We ran r2SCAN on an Ag_Li center in LiNbO3-type lithium metatantalate (remark: the spin is unsure) and found that its μ_Ag in the PAW sphere at defect charge state q = +2 is 0.71 μ_B and its μ_Ag in the PAW sphere at defect charge state q = +1 is 0.44 μ_B.